First-principles data

* Cl2HK3 (P-3m1, #164), under uniaxial strain of +0.75% in the [11-20] direction: DFT (r2SCAN) mean strain normal to the load axis -0.220 %
* ruthenium palladium nickel germanide RuPd2NiGe2 (P-4m2, #115), under uniaxial strain of +1% in the [001] direction: DFT (r2SCAN) mean strain normal to the load axis -0.447 %
* sodium lithium silver iodide NaLi2AgI4 (I-42m, #121), under uniaxial strain of -4.5% in the [110] direction: DFT (r2SCAN) mean strain normal to the load axis 1.645 %
* RbPtO6Cl (P312), +1% uniaxial strain along [0001]: DFT (r2SCAN) mean strain normal to the load axis -0.059 %
* Br6GeRbSb (P312, #149), under uniaxial strain of +1% in the [0001] direction: DFT (r2SCAN) mean strain normal to the load axis -0.247 %
* Fe-Pd-Pt compound FePdPt2 (P4/mmm, #123), under uniaxial strain of +0.75% in the [110] direction: DFT (r2SCAN) mean strain normal to the load axis -0.243 %
* CuPN2 (I-42d), +0.75% uniaxial strain along [110]: DFT (r2SCAN) mean strain normal to the load axis -0.195 %
* Al2BiP (I-42d, #122), under uniaxial strain of +3% in the [001] direction: DFT (r2SCAN) mean strain normal to the load axis -0.951 %
* TiCoSi (P-62m), -1.2% uniaxial strain along [11-20]: DFT (r2SCAN) mean strain normal to the load axis 0.333 %
* chalcopyrite ZnSiP2 (I-42d), -3% uniaxial strain along [110]: DFT (r2SCAN) mean strain normal to the load axis 0.678 %
* CrSe4Te2W2 (P3m1, #156), under uniaxial strain of -2.4% in the [0001] direction: r²SCAN+rVV10 (remark: not the ground state; doubtful) mean strain normal to the load axis 0.121 %
* Al5InAs6 (P-31m), -3% uniaxial strain along [1-100]: DFT (r2SCAN) mean strain normal to the load axis 0.998 %
* 1T-PdTe2, under uniaxial strain of -2.25% in the [0001] direction: DFT (r2SCAN) mean strain normal to the load axis 0.470 %
* magnesium hafnium nitride MgHfN2 (R-3m, #166), under uniaxial strain of -1.5% in the [0001] direction: DFT (r2SCAN) mean strain normal to the load axis 0.188 %
* Hf2Se4TaTe2 (P3m1, #156), under uniaxial strain of -0.5% in the [1-100] direction: r²SCAN+D3(BJ) mean strain normal to the load axis 0.102 %
* β-Cu2HgI4, under uniaxial strain of -1.5% in the [001] direction: hybrid DFT (HSE06) mean strain normal to the load axis 0.520 %
* magnesium cadmium mercury telluride MgCd3Hg2Te6 (P3m1, #156), under uniaxial strain of +3.6% in the [1-100] direction: DFT (r2SCAN) mean strain normal to the load axis -1.188 %
* indium aluminum nitride InAl2N3 (P-3m1, #164), under uniaxial strain of +1.6% in the [11-20] direction: DFT (r2SCAN) mean strain normal to the load axis -0.332 %
* r-BN (R3m, #160), under uniaxial strain of -3% in the [11-20] direction: r²SCAN+rVV10 mean strain normal to the load axis 0.280 %
* As2In7P2Sb3 (R3m, #160), under uniaxial strain of +2.4% in the [0001] direction: DFT (r2SCAN) mean strain normal to the load axis -0.531 %
* AuCu2S4Sb (I-42m, #121), under uniaxial strain of -1% in the [001] direction: DFT (r2SCAN) mean strain normal to the load axis 0.402 %
* RbLiZnF6 (P312), +1.5% uniaxial strain along [0001]: DFT (r2SCAN) mean strain normal to the load axis -0.419 %
* zinc oxide ZnO (R3m, #160), under uniaxial strain of +4.5% in the [0001] direction: DFT (r2SCAN) mean strain normal to the load axis -1.409 %
* tantalum cobalt silicide Ta4CoSi (I422, #97), under uniaxial strain of +0.8% in the [110] direction: DFT (r2SCAN) mean strain normal to the load axis -0.219 %